## SrPb3Ti2O8 in Amm2, No. 38
r²SCAN-L results
remark: doubtful
electron effective mass: 0.71 m0

## Au8AgZn6, (0001) film, film thickness ~11 Å, plane indexed on the ordered lattice, Pd replacing the outermost Au atoms
WC results
remark: doubtful
electronic density of states near the Fermi level (within about 0.2 eV): 0.360 states/eV per atom

## Zr5TiBSb2 in Amm2, No. 38
DFT-PBEsol results
electronic density of states near the Fermi level (within about 0.4 eV): 0.530 states/eV per atom
mixing energy relative to Ti6BSb2 and Zr6BSb2 in the P-62m structure: -6.237 meV/atom

## K2CuNbSe4(100) surface in Fddd, No. 70, t_film = 5.7 Å
HISS results
remark: doubtful: it includes the strain energy of another functional's geometry
surface energy γ: 0.82 J/m²

## spinel manganese dioxide
vdW-DF2 results
remark: not the ground state
magnetic moment: 1.00 μB/atom

## Sc4Pd2NiZn in R-3m, No. 166, neutral Sc_Zn defect, 32-atom host supercell
hybrid DFT (HSE06) results
electronic density of states near the Fermi level (within about 0.4 eV): 0.590 states/eV per atom

## K2CuO2(100) surface in I4/mmm, No. 139, t_film = 7.7 Å
DFT (r2SCAN) results
work function: 2.71 eV

## TiV3S8 in Immm
DFT (r2SCAN) results
volumetric mass density: 3.526 g/cm3
mean nearest-neighbour distance: 2.291 angstrom
cell parameter a: 6.527 angstrom
lattice parameter b: 8.114 angstrom
lattice constant c: 8.130 angstrom
average nearest-neighbor distance around Ti (CN = 6): 2.399 angstrom